## solid Gd(bipy)(S2CNEt2)3, molecular crystal, space group P21/c, 4 formula units per primitive cell
rev-vdW-DF2 results
remark: this method missed its lab check on differences between like compounds; this functional's sublimation energies depend on the pseudopotentials
static sublimation energy (no vibrations): 267.4 kJ/mol
sublimation enthalpy at 298 K (estimated as the static energy minus 2RT): 262.5 kJ/mol
energy to separate the crystal into unrelaxed molecules: 289.2 kJ/mol
energy change of a free molecule on relaxing from its shape in the crystal: -21.7 kJ/mol

## Mo3Al (Pm-3n), Bi migration by the vacancy mechanism, on Mo's site, paired with a vacancy of Mo, rich limits set by the pure elements or spontaneous vacancies, ignoring other compounds
optB86b-vdW on r2SCAN geometries results
remark: the same calculation in r2SCAN missed its lab check; an upper bound; diffusion in real samples may be far faster
activation energy of diffusion with equilibrium vacancies (Mo-rich): 5.15 eV
activation energy of diffusion with equilibrium vacancies (Al-rich): 4.85 eV

## baddeleyite-type HfO₂, H–Nb defect pair (Hᵢ–Nb_Hf), charge +1, spin 1/2, about C1 symmetry, nucleus: Hf with 7 O at 2.04 to 2.24 Å, 3.52 Å from the atom with the most spin
r2SCAN on HSE06 geometries results
remark: hardly checked against measurements for such a metal; the isotropic part lacks core polarization
isotropic ¹⁷⁷Hf hyperfine coupling a: 11.6 MHz
axial ¹⁷⁷Hf hyperfine coupling b (A∥ = a + 2b): 0.43 MHz

## SnF4(001), reaction Sn* + 4 F* + 2 CF3COOH(g) → Sn vacancy + SnF2(CF3COO)2(g) + 2 HF(g) at a top Sn atom (originally bonded to 6 F), 1.65 nm² cell
ωB97M-V//r2SCAN+rVV10 results
remark: r2SCAN+rVV10 missed its lab check on which materials etch
overall reaction energy per atom removed: 4.05 eV